Calculated properties

| crystal | case | functional | remark | isotropic ¹¹⁹Sn hyperfine coupling constant A_iso [MHz] | axial component b of the tin-119 hyperfine tensor (A∥ = A_iso + 2b) [MHz] |
|---|---|---|---|---|---|
| rutile tin dioxide | Zn(Sn) defect, charge +1, spin 3/2, about Cs symmetry, nucleus: Sn with 6 O at 2.00 to 2.16 Å, 2.16 Å from the atom with the most spin, mean of 2 alike | r²SCAN on HSE06 geometries | a lower, rearranged state exists; the isotropic part lacks core polarization | 55.1 | 2.12 |